Crystal & Case & Theory & Remark & Lowest principal elastic dipole moment at charge 0 (positive sign: defect expands the lattice) [eV] & Second-largest principal component of the elastic dipole tensor for charge state 0 (positive if the defect expands the lattice) [eV] & Largest eigenvalue of the defect force-dipole tensor at charge 0 (positive when the defect expands the lattice) [eV] \\
\hline
B3 aluminum arsenide & manganese on the aluminum site, minimum-energy configuration at every charge state & HSE06 hybrid DFT & not checked against measurements & -2.2 & 4.1 & 4.1 \\